Relaxed structures from a DFT study of Sn on Si's site next to interstitial Cu in SiO2 (P3221)

They can include metastable forms and reference structures, such as a clean host or a free molecule. Learned potentials proposed many of the starting structures, and made any amorphous part.

A periodic cell (CuO96Si47Sn, charge +1), relaxed in HSEsol:
145
Lattice="-12.3311 4.2716 0 -2.4662 -12.8149 0 7.3987 4.2716 10.8366" pbc="T T T"
Si -6.104 -10.549 0.014
Si -8.462 -6.312 0.033
Si -1.271 -2.17 0.001
Si -11.051 -2.077 0.028
Si -8.549 2.221 -0.001
Sn -13.305 -5.973 0.054
O -4.63 -10.32 0.623
O -7.001 -6.03 0.63
O -2.198 -6.028 0.598
O -12.156 2.444 0.623
O -11.58 -5.731 0.743
O -9.636 -1.79 0.722
O -4.695 -1.794 0.662
O -7.135 2.417 0.714
O -12.097 -2.581 1.141
O -2.282 -2.589 1.149
O -7.154 -2.517 1.11
O -9.659 1.763 1.067
O -2.211 -11.1 1.238
O -4.597 -6.749 1.205
O -4.633 1.847 1.198
O -9.36 -6.85 1.269
Si -3.684 -10.801 1.835
Si -6.06 -6.532 1.836
Si -1.212 -6.547 1.762
Si -8.565 -2.259 1.826
Si -3.716 -2.296 1.831
Si -11.08 2 1.762
Si -10.79 -6.516 1.915
Si -6.084 2.021 1.864
O -1.747 -7.942 2.384
O -11.588 -7.843 2.355
O -1.761 0.626 2.415
O -6.593 -7.913 2.458
O -9.031 -3.632 2.518
O -4.225 -3.648 2.515
O 0.755 -3.628 2.452
O -6.523 0.64 2.55
O 1.346 -1.078 2.829
O -1.094 -5.431 2.919
O -8.436 -1.114 2.947
O -3.611 -9.676 2.977
O -6.038 -5.435 3.015
O -3.576 -1.162 2.958
O -6.037 3.188 2.97
O -10.709 -5.534 3.178
Si -10.048 4.31 3.506
Si -7.529 -8.525 3.619
Si -2.643 -8.545 3.59
Si -0.16 -4.306 3.593
Si -7.512 -0.003 3.645
Si -2.64 -0.026 3.594
Si -9.872 -4.276 3.725
Si -5.125 -4.296 3.681
O -3.537 -7.39 4.242
O 1.351 1.153 4.185
O -8.418 -7.368 4.295
O -10.865 -3.181 4.345
O -1.078 -3.179 4.274
O -8.458 1.137 4.266
O -3.553 1.103 4.268
O -6.048 -3.174 4.362
O -9.125 3.647 4.635
O -1.688 -9.181 4.717
O 0.789 -4.957 4.716
O -1.648 -0.654 4.689
O -4.133 3.616 4.749
O -4.177 -4.929 4.817
O -6.631 -0.666 4.815
O -8.896 -4.829 4.876
Si -8.576 2.32 5.349
Si -3.622 -6.305 5.425
Si 1.314 -6.288 5.44
Si -1.134 -2.008 5.378
Si -3.661 2.23 5.408
Si 1.265 2.244 5.365
Si -8.505 -6.272 5.469
Si -6.124 -2.028 5.489
O 0.311 -1.757 6.028
O 2.711 2.449 6.035
O -7.131 2.678 5.962
O -2.174 -6.05 6.065
O -4.675 -1.784 6.143
O -9.6 -1.716 6.144
O -2.246 2.452 6.126
O -7.077 -6.098 6.175
O -2.15 -2.435 6.545
O 2.769 -2.424 6.532
O -4.735 1.734 6.499
O 0.238 1.748 6.498
O -4.605 -6.864 6.575
O 0.289 -6.772 6.579
O -7.129 6.074 6.559
O -7.144 -2.487 6.654
Si -6.179 2.068 7.104
Si -1.16 -6.52 7.222
Si -3.582 -2.251 7.222
Si 1.319 -2.223 7.195
Si -1.174 1.981 7.228
Si 3.735 1.991 7.18
Si -6.028 -6.612 7.266
Si -8.592 -2.217 7.286
O -6.876 0.729 7.651
O -3.995 -3.682 7.838
O 0.811 -3.604 7.847
O -1.664 -7.891 7.887
O -1.646 0.606 7.92
O 3.265 0.629 7.882
O 3.206 -7.866 7.956
O -4.103 4.866 7.959
O -1.065 -5.375 8.347
O -6.02 3.101 8.323
O 3.774 3.142 8.32
O -5.871 -5.461 8.396
O -3.514 -1.178 8.427
O 1.382 -1.109 8.355
O -1.046 3.123 8.355
O 3.847 -5.404 8.479
Si -7.669 0.182 8.932
Si 2.206 -8.562 9.01
Si -4.896 -4.326 8.979
Si -0.106 -4.262 8.997
Si 2.297 0.027 9.023
Si -5.089 4.19 9.033
Si -0.137 4.269 9.015
Si -2.559 -0.045 9.074
O -5.893 -3.172 9.585
O 3.691 -3 9.599
O 1.357 1.181 9.626
O -1.021 -3.153 9.709
O -3.508 1.076 9.72
O -6.076 5.294 9.675
O -1.081 5.401 9.66
O 1.325 -7.481 9.773
Cu -7.494 -4.064 10.04
O 0.838 -4.935 10.114
O -6.574 -0.153 10.067
O 5.656 3.52 10.129
O -4.027 -4.901 10.189
O -1.636 -0.686 10.225
O 3.188 -0.556 10.235
O -4.199 3.553 10.204
O 0.776 3.656 10.189
Si 3.721 -1.95 10.83
Si 1.265 2.261 10.815
